{"compound": "Cu3Al2GaTe6", "space_group": "P31m", "method": "PET-OMat-S (machine-learned potential)", "GH [GPa]": 18.37, "Young's modulus (Voigt–Reuss–Hill average) [GPa]": 48.62, "highest Γ-point phonon frequency of the simulation cell [cm^-1]": 331.1, "energy relative to the composition-weighted average of CuGaTe2 and CuAlTe2 in their P3m1 forms [meV atom⁻¹]": -2.272, "Poisson's ratio (Voigt–Reuss–Hill average)": 0.323, "speed of sound (longitudinal, polycrystalline) [km/s]": 3.650}